GGA-PBE run on PdPtNi2Zn4 intermetallic [Pmmm], m/n superlattice, m = 2, n = 2 finished: average distance from Pt to its 12 nearest neighbors = 2.710 Å